{"formula": "intermetallic Sc4RuIr3", "sg": "I4/mmm", "case": "neutral Ru antisite on the Ir site (site 2 of 2), pure-element reservoirs, 32-atom supercell", "xc": "SG4", "remark": "doubtful: it includes the strain energy of another functional's geometry", "E_form [eV]": 0.96}
{"formula": "intermetallic PtIn4", "sg": "P4/nbm", "xc": "PET-OMat-S (machine-learned potential)", "G_H [GPa]": 11.08, "polycrystalline Young's modulus (Hill) [GPa]": 31.07, "c11 [GPa]": 79.17, "c12 [GPa]": 39.56, "c13 [GPa]": 42.36, "c33 [GPa]": 67.22}
{"formula": "GdPd2SiGe", "sg": "Cmcm", "xc": "HISS", "V/N [Å^3/atom]": 17.7}
{"formula": "intermetallic MgIn12Sn3", "sg": "P4/mmm", "case": "neutral vacancy on the Sn sublattice (site 1 of 2), supercell of 32 atoms", "xc": "mBEEF", "DOS near E_F (about ±0.4 eV) [states/eV per atom]": 0.424}
{"formula": "intermetallic W2MoAl", "sg": "Ama2", "case": "substitutional vanadium impurity at the Mo site, on 1 of 8 sublattice sites", "xc": "r2SCAN+rVV10", "substitutional energy [eV]": -0.19}
{"formula": "SbS2", "sg": "C2/m", "xc": "rVV10", "V/N [Å^3/atom]": 24.3}
{"formula": "potassium rhenium oxide KReO4", "sg": "C2/c", "case": "substitutional Cs impurity at the K site, on 1 of 4 sublattice sites", "xc": "HSE06", "remark": "doubtful: it includes the strain energy of another functional's geometry", "substitutional energy [eV]": 0.08}
{"formula": "Heusler ScPd2Sn", "sg": "Fm-3m", "case": "Ti substituting for Sc, 1 in 8", "xc": "HSE06", "DOS near E_F (about ±0.4 eV) [states/eV per atom]": 0.351}